Cd4TeSe3 (I-42m) by r2SCAN meta-GGA -> shear modulus 15 GPa, Young's modulus 41 GPa